{"compound": "Cs₃Mo₂Cl₉", "space_group": "P6₃/mmc, #194", "method": "r2SCAN+U+rVV10", "maximum atomic magnetic moment μ_max [μB]": 2.05, "magnetic polarization J [T]": 0.00, "energy of the lowest non-ferromagnetic order relative to the ferromagnetic state [meV per magnetic atom]": -50}
{"compound": "ScMnGe₂", "space_group": "Pbam, #55", "method": "r²SCAN", "maximum atomic magnetic moment μ_max [μB]": 3.23, "magnetic polarization J [T]": 0.00, "magnitude of the spin polarisation of the Fermi-level density of states [%]": 0.00, "energy of the lowest non-ferromagnetic order relative to the ferromagnetic state [meV per magnetic atom]": -32}
{"compound": "Ni₂MnTe₃", "space_group": "P2₁/m, #11", "method": "r2SCAN+rVV10", "remark": "the magnetic order is undecided", "maximum atomic magnetic moment μ_max [μB]": 3.79, "magnetic polarization J [T]": 0.22, "magnitude of the spin polarisation of the Fermi-level density of states [%]": 34, "energy of the lowest non-ferromagnetic order relative to the ferromagnetic state [meV per magnetic atom]": 0.0}
{"compound": "Ag24OsP7Te32", "space_group": "P1", "method": "r2SCAN+rVV10", "maximum atomic magnetic moment μ_max [μB]": 0.33, "magnetic polarization J [T]": 0.00, "energy of the lowest non-ferromagnetic order relative to the ferromagnetic state [meV per magnetic atom]": -2}
{"compound": "Fe₃Ir", "space_group": "Fm3̄m, #225", "method": "r²SCAN", "maximum atomic magnetic moment μ_max [μB]": 3.08, "magnetic polarization J [T]": 2.20, "magnitude of the spin polarisation of the Fermi-level density of states [%]": 18, "energy of the lowest non-ferromagnetic order relative to the ferromagnetic state [meV per magnetic atom]": 177}
{"compound": "perovskite CdVO3", "space_group": "Pnma", "method": "r2SCAN+U", "maximum atomic magnetic moment μ_max [μB]": 0.79, "magnetic polarization J [T]": 0.00, "energy of the lowest non-ferromagnetic order relative to the ferromagnetic state [meV per magnetic atom]": -19}
{"compound": "LaMn₂GeN", "space_group": "Cmcm, #63", "method": "r2SCAN+rVV10", "maximum atomic magnetic moment μ_max [μB]": 3.06, "magnetic polarization J [T]": 0.00, "energy of the lowest non-ferromagnetic order relative to the ferromagnetic state [meV per magnetic atom]": -237}
{"compound": "FeAl₁₅Ge₁₆O₄₈", "space_group": "P312, #149", "method": "r²SCAN", "remark": "the magnetic order is undecided", "maximum atomic magnetic moment μ_max [μB]": 3.92, "magnetic polarization J [T]": 0.06, "energy of the lowest non-ferromagnetic order relative to the ferromagnetic state [meV per magnetic atom]": 0.0}